tetragonal intermetallic Zr3Au in P4/mmm, no. 123 was studied in DFT-r2SCAN, where its electronic DOS in a window of about ±0.2 eV centered on the Fermi energy equals 0.732 states/eV per atom and its ⟨vF⟩ equals 2.943 10⁵ m/s.

Within TPSS, orthorhombic MgSnPSb in I212121, no. 24 (on the lattice of MgSnPAs) is found to have an effective mass of electrons of 0.18 m_e.

high-pressure clinoenstatite (magnesium metasilicate) in C2/c, no. 15 (+2% biaxial strain in the (100) plane) was studied in WC, where its effective mass of electrons equals 0.41 m_e.

Within DFT-PBEsol, trigonal PbSi3CGe3 in P3m1, no. 156 is found to have an electronic DOS in a window of about ±0.2 eV centered on the Fermi energy of 0.126 states/eV per atom.

rhombohedral ordered Zr0.5Ti0.5PdSi in R3m, no. 160 was studied in DFT-r2SCAN, where its elastic tensor component C13 equals 99.32 GPa, its elastic tensor component C33 equals 260.5 GPa, its elastic tensor component C44 equals 53.89 GPa, its VRH Poisson's ratio equals 0.321, its longitudinal sound velocity vl (polycrystalline) equals 6.076 km s⁻¹ and its polycrystalline shear wave velocity equals 3.117 km s⁻¹.

Within DFT-HSE06, rhombohedral ordered Mg0.5Cd0.5S0.75Se0.25 in R3m, no. 160 (on the lattice of Mg2Zn2S3Se) is found to have a theoretical smallest direct gap of 3.085 eV and a 50th-percentile optical transition energy of 7.812 eV.

Within DFT-r2SCAN, tetragonal NaLaTi2O6 (sodium lanthanum titanate) in P4/mmm, no. 123 (at 10 GPa) is found to have a cell length a of 3.805 Å, a unit cell dimension c of 7.715 Å, a volumetric mass density of 5.257 g cm⁻³, a mean nearest-neighbour (NN) spacing of 2.052 Å, a smallest first-neighbour distance of sodium of 2.691 Å and a d_max from Na to its first coordination shell of 2.794 Å.

Within DFT-PBEsol, hexagonal intermetallic HoFe3Zn2 in P6/mmm, no. 191 is found to have a magnetic moment per atom of 1.51 μ_B/atom.

Within DFT-r2SCAN, monoclinic vanadium tin oxide V3SnO8 in P2, no. 3 (+2.25% biaxial strain in the (100) plane) is found to have an electronic DOS in a window of about ±0.4 eV centered on the Fermi energy of 0.291 states/eV per atom, a DOS spin polarization near EF of 99.75 %, a highest spin moment of any atom of 1.222 Bohr magnetons, a ΔE vs. the undeformed cell of 9.889 meV/atom and a mean in-plane stress (negative in compression) of 6.944 GPa.

Mn3Pt2PdNi2 in Pmmm was studied in PBEsol+DMFT, where its maximum long-time d-shell magnetic moment in the paramagnetic phase equals 3.744 Bohr magnetons and its largest instantaneous d-shell magnetic moment equals 3.873 Bohr magnetons.

Within Stillinger-Weber (force field), Zn4SSe3 in Pm is found to have a relative energy E_rel (reference: Pmn21 ordering) of 2.336 meV/atom.

cubic molybdenum silicide MoSi in P213, no. 198 was studied in DFT-r2SCAN, where its electronic DOS in a window of about ±0.2 eV centered on the Fermi energy equals 0.633 states/eV per atom, its G_VRH equals 122.6 GPa, its aggregate Young's modulus Y (VRH) equals 311.1 GPa, its elastic tensor component C11 equals 391.7 GPa, its elastic tensor component C12 equals 140.2 GPa and its elastic tensor component C44 equals 120.6 GPa.

Within DFT-HSE06, Cr2TiNbN4 in P2/m (spins parallel) is found to have a theoretical Eg of 0.00 eV.

Within TM, monoclinic MnFeCo3PtNi2 in P2/m, no. 10 (+3.6% biaxial strain in the (001) plane) is found to have a theoretical Eg of 0.00 eV.

Within DFT-HSE06, AgBC4N4 in P-43m (-1.6% biaxial strain in the (001) plane) is found to have a theoretical Eg of 6.02 eV.

rhombohedral ordered AlAs0.375Sb0.625 in R3m, no. 160 (R3m order with 25% unlike pairs) was studied in mTASK, where its theoretical smallest direct gap equals 2.028 eV.

Within r2SCAN+D3(BJ)-ATM, RbTaH6 in Pmmm (at 2.5 GPa) is found to have an electronic DOS in a window of about ±0.2 eV centered on the Fermi energy of 0.233 states/eV per atom.

Within DFT-PBEsol, inverse Heusler Fe2CoGe (+1% uniaxial strain along [001]) is found to have an electronic DOS in a window of about ±0.2 eV centered on the Fermi energy of 0.525 states/eV per atom, a ⟨vF⟩ of 3.543 10⁵ m/s, a DOS spin polarization near EF of 18.13 %, a highest spin moment of any atom of 2.674 Bohr magnetons, a ΔE vs. the undeformed cell of 0.454 meV/atom and a stress along the uniaxial loading direction (positive for tension) of 1.119 GPa.

rhombohedral lanthanum uranium oxide La6UO12 in R-3, no. 148 (+1.5% biaxial strain in the (0001) plane) was studied in HISS, where its theoretical Eg equals 4.55 eV.

cubic intermetallic V3W5 in Im-3m, no. 229 (-2.4% uniaxial strain along [111]) was studied in DFT-r2SCAN, where its cell length a equals 6.183 Å, its volumetric mass density equals 15.07 g cm⁻³, its mean nearest-neighbour (NN) spacing equals 2.620 Å, its smallest first-neighbour distance of vanadium equals 2.620 Å, its d_max from V to its first coordination shell equals 2.696 Å and its average transverse strain equals 0.803 %.

cubic intermetallic TiNiCu2 in F-43m, no. 216 was studied in MS1, where its theoretical Eg equals 0.00 eV.

Within DFT-PBEsol, chalcopyrite cadmium germanium arsenide is found to have a cell length a of 5.940 Å, a unit cell dimension c of 11.33 Å, a volumetric mass density of 5.564 g cm⁻³, a mean nearest-neighbour (NN) spacing of 2.494 Å, a smallest first-neighbour distance of arsenic of 2.451 Å and a d_max from As to its first coordination shell of 2.620 Å. In experiments on it, a = 5.942 Å (chalcopyrite, X-ray diffraction) and the density is 5.6 g/cm³ (chalcopyrite, pycnometric).

Within mBJ, CdMnSe2 in Cm (+0.8% biaxial strain in the (001) plane) is found to have a magnetic moment per atom of 0.00 μ_B/atom.

PbTiO3 in Amm2 was studied in AM05, where its effective mass of electrons equals 0.78 m_e.

Within TASK, trigonal ordered LiTaSe0.5Te1.5 in P3m1, no. 156 is found to have a theoretical Eg of 0.88 eV.

orthorhombic ordered CuIn0.25Ga0.25Al0.5S2 in Amm2, no. 38 (+2% uniaxial strain along [100], other dimensions held) was studied in DFT-HSE06, where its theoretical smallest direct gap equals 1.836 eV.

Within DFT-r2SCAN, monoclinic BaSeCl in C2/m, no. 12 is found to have a theoretical Eg of 2.20 eV.

HfCuSi2 in P4/nmm was studied in DFT-r2SCAN, where its volume per atom equals 15.1 Å3/atom.

Mg4Sn3 in Immm (at 0.5 GPa) was studied in DFT (LDA), where its electronic DOS in a window of about ±0.2 eV centered on the Fermi energy equals 0.371 states/eV per atom.

Within SevenNet-l3i5 (machine-learned potential), MoNiB2 in Pnma (remark: doubtful: it relaxed to a cell whose proportions differ from the given one's by over 8%; without LO-TO splitting) is found to have a highest optical phonon frequency at Γ of 841 1/cm.

rhombohedral Sr3Bi2O4Te2 in R-3m, no. 166 was studied in SevenNet-l3i5+D3(BJ) (machine-learned potential), where its B0 equals 65 GPa.

triclinic C10H8ClNO2S in P-1, no. 2 was studied in rVV10 (remark: without LO-TO splitting), where its highest optical phonon frequency at Γ equals 3159 1/cm.